First-principles data

HSE06 run on CuFeZr3 (C2/m) (remark: doubtful: it includes the strain energy of another functional's geometry) finished: E_form = 0.18 eV atom⁻¹
MACE-MPA-0 (machine-learned potential) run on Mn5WTi4 (P4/mmm) finished: E_form = -0.28 eV atom⁻¹
SG4 run on Sn2CuLa8 (P-1) (remark: doubtful: it includes the strain energy of another functional's geometry) finished: E_form = -0.37 eV atom⁻¹
r2SCAN run on InSnBi (I4mm) finished: E_form = 0.16 eV atom⁻¹
HSE06 run on Hg3BeS4 (I-42m) finished: E_form = -0.45 eV atom⁻¹
r2SCAN run on BiSrO3 (R-3) finished: E_form = -1.97 eV atom⁻¹
HSE06 run on Sc2RuAl3 (P63/mmc) (remark: doubtful: it includes the strain energy of another functional's geometry) finished: E_form = -0.75 eV atom⁻¹
BEEF-vdW run on Pt3TeS2Se3 (Cm) (remark: doubtful: it includes the strain energy of another functional's geometry) finished: E_form = -0.31 eV atom⁻¹
r2SCAN run on Ti2NAs (R3m) finished: E_form = -1.41 eV atom⁻¹
LDA run on AlCa2Sr (P4/mmm) finished: E_form = -0.12 eV atom⁻¹
MS-PBEl run on Ag5Pd4 (I4/mmm) (remark: doubtful: it includes the strain energy of another functional's geometry) finished: E_form = -0.03 eV atom⁻¹
r2SCAN run on Cu2MgSiS2Te2 (Fmm2) finished: E_form = -0.54 eV atom⁻¹
PET-OMat-S+D3(BJ) (machine-learned potential) run on SnZrS2Se2 (Pmn21), sheet, 1 ML (remark: doubtful) finished: E_form = -0.85 eV atom⁻¹
r2SCAN+rVV10 run on Fe2CoNi3 (Cmmm) finished: E_form = -0.11 eV atom⁻¹
MS2 run on Hg2CdSTe2 (Cmc21) (remark: doubtful: it includes the strain energy of another functional's geometry) finished: E_form = -0.25 eV atom⁻¹
PBEsol run on Ti5Zr3Si8 (Pm) finished: E_form = -0.89 eV atom⁻¹